DFT results

| formula | symmetry | method | volume per atom [Å³ per atom] |
|---|---|---|---|
| KTlF2 | P4mm | DFT (r2SCAN) | 20.4 |
| K₈OF₃ | R3̄m | r2SCAN+rVV10 | 31.8 |
| LiCuGa | P6₃/mmc | DFT (r2SCAN) | 13.5 |
| LiCaSb | F-43m | r2SCAN+rVV10 | 29.5 |